Calculated properties

O vacancy with added 2 H near the interface of amorphous SiO₂ on amorphous InGaZnO₄ (model 2), within non-crystalline SiO₂, 1.7 Å from interface no. 1 by r2SCAN (remark: one site in one model; a metastable level in HSE06; the passivant doesn't stay bonded at the defect; includes a wider rearrangement of the stack; its depth differs with its charge; the same calculation in HSE06 missed its lab check) -> +2/0 CTL referenced to the VBM of amorphous InGaZnO₄ 1.20 eV